First-principles data

We ran SCAN+rVV10 on Al4Zr4TeSe3 in I4mm, tetragonal (remark: doubtful: it includes the strain energy of another functional's geometry) and found that its ΔHf is -0.37 eV per atom.
We ran PET-OMat-S (machine-learned potential) on CdHg2Zn2S5 in R3m and found that its minimum optical phonon frequency ω_min at the Γ point (imaginary modes negative) is 23.55 1/cm.
We ran r2SCAN+rVV10 on a (10-10) slab of scandium nickel antimonide (ScNi2Sb) in P6_3/mmc, hexagonal (10.9 Å thick) and found that its electron work function is 3.57 eV.
When the (11-20) surface of Hg3ZnTe4 in R3m (4.5 Å film) is calculated with HISS, the EA is 3.36 eV.
When a neutral Se-on-Cd antisite (site 5 of 6) in Cd8Se7Te in Pm (32-atom cell, from the pure elements) is calculated with vdW-DF-cx (remark: doubtful: it includes the strain energy of another functional's geometry), the defect formation energy is 2.65 eV.
When theta-Al2O3 in C2/m is calculated with r2SCAN+D3(BJ), the theoretical widest gap in the density of states around EF is 5.628 eV and the theoretical highest occupied to lowest unoccupied eigenvalue gap is 5.628 eV. Measurements on Al2O3 (C2/m) find a band gap of 7.4 eV (θ).
We ran HISS on a neutral Te vacancy (next to 3 Zn) in a sheet of tin zinc telluride (SnZnTe2) (simulation box of 36 atoms) and found that its theoretical widest gap in the density of states around EF is 1.298 eV and its theoretical highest occupied to lowest unoccupied eigenvalue gap is 0.479 eV.
We ran HISS on hafnium titanium sulfide (Hf3Ti2S10) in C2/m, monoclinic and found that its theoretical lowest direct band-gap energy E_dir is 1.641 eV.
We ran v2-sregTM on barium palladium silicide (BaPdSi3) in I4mm, tetragonal and found that its density of electronic states g(E) within roughly 0.4 eV on either side of the Fermi level is 0.341 states/eV per atom.
When a neutral N interstitial in Ta2Nb4CN5 in P-6m2 (48-atom cell) is calculated with PBEsol, the density of electronic states g(E) within roughly 0.4 eV on either side of the Fermi level is 0.197 states/eV per atom.
When KBC4N4 in I4_1/a, tetragonal is calculated with HSE06, the theoretical widest gap in the density of states around EF is 7.850 eV and the theoretical highest occupied to lowest unoccupied eigenvalue gap is 7.850 eV.
We ran r2SCAN+D3(BJ) on neutral Sc on the Mg site in MgSc2Zn intermetallic in P4/mmm, tetragonal (vs. pure elements, 32 atoms/cell) and found that its defect formation energy is 0.69 eV.
We ran PBEsol on a (10-10)-oriented InSbTe2 surface in R-3m, rhombohedral (6.4 Å thick) and found that its EA is 4.56 eV.
When neutral Sr on the Bi site in Sr6PtBi2 intermetallic in P-62m, hexagonal (vs. pure elements, 27 atoms/cell) is calculated with HSE06 (remark: doubtful: it includes the strain energy of another functional's geometry), the defect formation energy is 3.93 eV.
When a (10-10) slab of Sc3Pd2Cu intermetallic in P-3m1, trigonal (4.0 Å thick) is calculated with PBEsol, the specific surface energy is 1.52 J m-2.
We ran PET-OMat-S (machine-learned potential) on manganese gold nitride (Mn2AuN) in R-3m, rhombohedral and found that its ΔHf is -0.23 eV per atom.
When tantalum niobium phosphide (Ta3NbP4) in Imm2, orthorhombic is calculated with PET-OMat-S (machine-learned potential), the average volume per atom is 16.0 Å^3/atom.
When the (100) surface of KBH4 in P42/nmc (7.0 Å film) is calculated with HISS, the EA is 0.94 eV.
When a sheet of ZrS2 in R-3m (1 layer) is calculated with rVV10, the EA is 5.39 eV.
When lanthanum iron silicide (LaFe2Si) in R3m, rhombohedral is calculated with LDA, the density of electronic states g(E) within roughly 0.4 eV on either side of the Fermi level is 0.982 states/eV per atom, the spin polarisation near the Fermi level is 3.85 % and the largest atomic spin magnetic moment is 1.966 μ_B.
When neutral Ga on the Au site (11-fold site) in gold gallium antimonide (Au8Ga2Sb) in P-1, triclinic (simulation box of 33 atoms) is calculated with PBEsol, the density of electronic states g(E) within roughly 0.4 eV on either side of the Fermi level is 0.296 states/eV per atom.
We ran r²SCAN on a neutral Rh vacancy (12-fold site) in Rh3PtGa2 intermetallic in P2/m, monoclinic (vs. pure elements, 24 atoms/cell) and found that its defect formation energy is 1.20 eV.
When a (110) slab of francium indium oxide (FrInO2) in I-42d, tetragonal (20.2 Å thick) is calculated with PET-MAD-S 1.6 (machine-learned potential), the specific surface energy is 0.74 J m-2.
When a (11-20)-oriented CrMo2CN2 surface in P-6m2, hexagonal (4.2 Å thick) is calculated with PBEsol, the specific surface energy is 3.03 J m-2.
When a (100) slab of MgTi2Ga2 intermetallic in P4/mbm, tetragonal (3.5 Å thick) is calculated with PBEsol, the density of electronic states g(E) within roughly 0.2 eV on either side of the Fermi level is 1.706 states/eV per atom.
We ran PBEsol on Ga3AlBAs5 in Imm2, orthorhombic and found that its directionally averaged hole effective mass (harmonic mean) is 0.131 m0, its Voigt–Reuss–Hill shear modulus is 48.02 GPa, its E_VRH is 119.7 GPa, its Poisson's ratio (Hill) is 0.247 and its estimated Vickers hardness (empirical correlation) is 7.250 GPa.
We ran HSE06 on a film with its surfaces parallel to the (100) planes of strontium iridium oxide (Sr2IrO3) (thickness t ≈ 7 Å (ordered-cell indices), Rh substitution at the outermost Ir sites) (remark: doubtful: this k-mesh is coarse for a metal) and found that its electron work function is 2.05 eV.
When Br substituting for O (site 3 of 4) in strontium bismuth oxide (SrBi2O4) in C2/m, monoclinic (substituted fraction x = 1/16) is calculated with r2SCAN+D3(BJ), the energy of substitution is 2.51 eV.
We ran PET-OMat-S (machine-learned potential) on Ni7PdAu6Al2 in C2 and found that its vt (polycrystal) is 1.821 km/s and its elastic-constant Debye temperature TD is 253.7 K.
We ran r²SCAN on a (100) slab of V7Rh intermetallic in I4/mmm, tetragonal (10.4 Å thick) and found that its electron work function is 4.72 eV.
We ran r²SCAN on a (110)-oriented Sn2OFBr surface in Cmme, orthorhombic (7.7 Å thick) and found that its EA is 3.20 eV.
When a (001)-oriented Ti2BN surface in Cmcm, orthorhombic (9.0 Å thick) is calculated with HISS, the electron work function is 3.35 eV.